{"compound": "spinel ZnIn2O4", "space_group": "Fd-3m", "method": "G0W0 from r2SCAN (with r2SCAN's spin-orbit coupling added)", "calculated minimum direct band gap (G0W0+SOC) [eV]": 3.29, "calculated G₀W₀+SOC gap difference Eg(direct) − Eg(fundamental) [eV]": 0.04}
{"compound": "Cs2NaGaP2", "space_group": "Ibam", "method": "G0W0 from r2SCAN (with r2SCAN's spin-orbit coupling added)", "calculated minimum direct band gap (G0W0+SOC) [eV]": 2.48, "calculated G₀W₀+SOC gap difference Eg(direct) − Eg(fundamental) [eV]": 0.02}
{"compound": "Ca2YBiO6", "space_group": "P21/c", "method": "G0W0 from r2SCAN (with r2SCAN's spin-orbit coupling added)", "calculated minimum direct band gap (G0W0+SOC) [eV]": 4.55, "calculated G₀W₀+SOC gap difference Eg(direct) − Eg(fundamental) [eV]": 0.12}
{"compound": "Mg2HgCdS4", "space_group": "I-42m", "method": "G0W0 from r2SCAN (with r2SCAN's spin-orbit coupling added)", "calculated minimum direct band gap (G0W0+SOC) [eV]": 3.06, "calculated G₀W₀+SOC gap difference Eg(direct) − Eg(fundamental) [eV]": 0.00}
{"compound": "Mg2PN3", "space_group": "Cmc21", "method": "G0W0 from r2SCAN", "calculated minimum direct band gap (G0W0+SOC) [eV]": 6.60, "calculated G₀W₀+SOC gap difference Eg(direct) − Eg(fundamental) [eV]": 0.77}
{"compound": "Ba2SnTe3", "space_group": "P-3m1", "method": "G0W0 from r2SCAN (with r2SCAN's spin-orbit coupling added)", "calculated minimum direct band gap (G0W0+SOC) [eV]": 2.06, "calculated G₀W₀+SOC gap difference Eg(direct) − Eg(fundamental) [eV]": 0.00}
{"compound": "olivine-type Ca2SiS4", "method": "G0W0 from r2SCAN", "calculated minimum direct band gap (G0W0+SOC) [eV]": 5.34, "calculated G₀W₀+SOC gap difference Eg(direct) − Eg(fundamental) [eV]": 0.00}
{"compound": "GaSnS3", "space_group": "P-31m", "method": "G0W0 from r2SCAN (with r2SCAN's spin-orbit coupling added)", "calculated minimum direct band gap (G0W0+SOC) [eV]": 1.63, "calculated G₀W₀+SOC gap difference Eg(direct) − Eg(fundamental) [eV]": 0.77}
{"compound": "Mg2SeS", "space_group": "P-4m2", "method": "G0W0 from r2SCAN (with r2SCAN's spin-orbit coupling added)", "calculated minimum direct band gap (G0W0+SOC) [eV]": 4.81, "calculated G₀W₀+SOC gap difference Eg(direct) − Eg(fundamental) [eV]": 0.00}
{"compound": "LiBS2", "space_group": "I-42d", "method": "G0W0 from r2SCAN", "calculated minimum direct band gap (G0W0+SOC) [eV]": 3.96, "calculated G₀W₀+SOC gap difference Eg(direct) − Eg(fundamental) [eV]": 0.00}
{"compound": "Cd3InSbTe3", "space_group": "R3m", "method": "G0W0 from r2SCAN (with r2SCAN's spin-orbit coupling added)", "calculated minimum direct band gap (G0W0+SOC) [eV]": 0.87, "calculated G₀W₀+SOC gap difference Eg(direct) − Eg(fundamental) [eV]": 0.00}
{"compound": "Ca3BN3", "space_group": "P4/mmm", "method": "G0W0 from r2SCAN", "calculated minimum direct band gap (G0W0+SOC) [eV]": 1.73, "calculated G₀W₀+SOC gap difference Eg(direct) − Eg(fundamental) [eV]": 0.01}
{"compound": "3R-GaSe", "method": "G0W0 from r2SCAN (with r2SCAN's spin-orbit coupling added)", "calculated minimum direct band gap (G0W0+SOC) [eV]": 2.18, "calculated G₀W₀+SOC gap difference Eg(direct) − Eg(fundamental) [eV]": 0.00}
{"compound": "MgHg2Cd2Se5", "space_group": "C2", "method": "G0W0 from r2SCAN (with r2SCAN's spin-orbit coupling added)", "calculated minimum direct band gap (G0W0+SOC) [eV]": 1.29, "calculated G₀W₀+SOC gap difference Eg(direct) − Eg(fundamental) [eV]": 0.00}
{"compound": "Na2Sc2B2TeO10", "space_group": "P21/c", "method": "G0W0 from r2SCAN (with r2SCAN's spin-orbit coupling added)", "calculated minimum direct band gap (G0W0+SOC) [eV]": 6.28, "calculated G₀W₀+SOC gap difference Eg(direct) − Eg(fundamental) [eV]": 0.00}
{"compound": "NaLaPdO3", "space_group": "C2/m", "method": "G0W0 from r2SCAN (with r2SCAN's spin-orbit coupling added)", "calculated minimum direct band gap (G0W0+SOC) [eV]": 2.52, "calculated G₀W₀+SOC gap difference Eg(direct) − Eg(fundamental) [eV]": 0.33}